Calculated properties

Ti₆HfC₂N₅ (R3m) | MACE-MPA-0 (machine-learned potential) | C44 192.1 GPa
FeAsO₃ (R3m) | GGA-PBEsol (remark: not the ground state) | density 4.535 g/cc | mean nearest-neighbor separation 1.845 angstrom | lattice constant a 5.549 angstrom | c-axis length 7.364 angstrom | mean distance between the iron site and the 6 closest atoms 2.067 angstrom
CoLi₂GeO₄ (P2/m), [010] axis strained uniaxially by +1% | PET-OMat-S (machine-learned potential) | volume 9.2 Å3/atom
VTa₃O₁₀ (Pm) | r2SCAN meta-GGA | harmonic average of the effective mass of holes over crystal directions 2.928 m₀
SnGe3Se3Te (Pm), -4.5% biaxial strain in the (001) plane | rev-vdW-DF2 | theoretical electronic band gap 0.00 eV
zinc blende Sn₀.₅Ge₀.₅, -1.5% (110) biaxial strain | GGA-PBE | volume 29.5 Å3/atom
Sc2InGaN4 (I4/mmm), +3% biaxial strain in the (001) plane, other dimensions held | GGA-PBE (remark: doubtful: the gap is so narrow that the bands may be crossed or inverted) | theoretical min. direct gap 0.068 eV
SnTiS₄ (P3̄m1), +2.4% (0001) biaxial strain | PET-MAD-S 1.6+D3(BJ) (machine-learned potential) | lowest zone-center optical phonon frequency (negative if imaginary) 32.83 cm-1